Calculated properties

Compound; Symmetry; System; Method; Remark; Formation energy [eV]
trigonal Au4Ga3Sn3; P3m1; neutral Au-on-Sn antisite defect (site 1 of 3), 40-atom supercell, referenced to the pure elements; r2SCAN; doubtful; 0.20
K2TiNbO6; P4mm; neutral O vacancy (site 4 of 4), 30-atom cell, from the pure elements; HSE06; doubtful: it includes the strain energy of another functional's geometry; -1.67
tetragonal La2Au3Zn4Ga; P-4m2; neutral vacancy on the Au sublattice (4-fold site), 30-atom supercell, referenced to the pure elements; MACE-MPA-0 (machine-learned potential); -; 1.24
monoclinic K2AgVS4; C2/c; neutral native S interstitial, 32-atom supercell, referenced to the pure elements; r2SCAN; -; 0.93
hexagonal Zr5AlSn3; P63/mcm; neutral native Sn interstitial, 36-atom supercell, referenced to the pure elements; PBEsol; -; 3.75
tetragonal ZrIr2Pt; P4/mmm; neutral vacancy on the Pt sublattice, 32-atom supercell, referenced to the pure elements; PBEsol; -; 3.56
tetragonal ordered YIn1.5Al1.5N4; P-4; neutral vacancy on the Y sublattice (site 2 of 2), 32-atom supercell, referenced to the pure elements; BLYP; doubtful: it includes the strain energy of another functional's geometry; 7.84
LaPt2Al3; P6/mmm; neutral Pt vacancy, 36-atom cell, from the pure elements; rev-vdW-DF2; doubtful: it includes the strain energy of another functional's geometry; 2.10
rhombohedral CoPtNiSi3; R3m; neutral Pt-on-Ni antisite defect, 24-atom supercell, referenced to the pure elements; LDA; doubtful: it includes the strain energy of another functional's geometry; -0.08
orthorhombic Ta3Ru4Cu; Pmmm; neutral interstitial B atom, 32-atom supercell, referenced to the pure elements; r²SCAN+D3(BJ)-ATM; doubtful: it includes the strain energy of another functional's geometry; 0.63
Sr3OsO6; P-1; neutral O vacancy (site 2 of 3), 30-atom cell, from the pure elements; HSE06; doubtful: it includes the strain energy of another functional's geometry; 2.28
trigonal Nb3V2CN4; P3m1; neutral Nb-on-vanadium antisite defect (next to 3 C and 3 N), 40-atom supercell, referenced to the pure elements; HSE06; doubtful: it includes the strain energy of another functional's geometry; -0.26
tetragonal MgCe2Si2; P4/mbm; neutral vacancy on the Mg sublattice, 30-atom supercell, referenced to the pure elements; PBEsol; -; 1.79
hexagonal SrBi2O6; P63/mcm; neutral interstitial Li atom, 36-atom supercell, referenced to the pure elements; PBEsol; -; -2.63
monoclinic MnSnSe4; C2/m; neutral vacancy on the Se sublattice (next to 2 Mn and 1 Sn), 36-atom supercell, referenced to the pure elements; rVV10; -; 1.00
monoclinic Hf5Nb3CN7; Pm; neutral vacancy on the Nb sublattice (site 3 of 3), 32-atom supercell, referenced to the pure elements; PBEsol; -; 1.04